Computed values

compound & symmetry & method & result \\
\hline
CaYbBr4 & Cmmm & r2SCAN+rVV10 & density of states effective mass for electrons 0.64 m0; effective density of states in the conduction band at 300 K 1.3e+19 per cm³; E_CB2 − E_CB1 0.18 eV; splitting of the top two valence bands 0.00 eV \\
CeHg3Se2F6 & C2/m & r2SCAN+rVV10 & hole mass 5° off the c-axis 0.63 m0; hole effective mass along b 2.8 m0; effective mass of holes at 5° to the bc-plane normal 3.9 m0 \\
Pd2Pt4Au & C2/m & DFT (r2SCAN) & L* value 89; a* 0.00; CIELAB b* 4; C* value in CIELAB color space 4 \\
Pb3CdCl8 & C222 & r2SCAN+rVV10 & density of states effective mass for electrons 0.81 m0; effective density of states in the conduction band at 300 K 1.8e+19 per cm³; E_CB2 − E_CB1 0.13 eV; valence-band hole effective mass 0.45 m0; density-of-states mass m_d* for holes 0.95 m0; 300 K effective density of valence-band states N_V 2.3e+19 per cm³ \\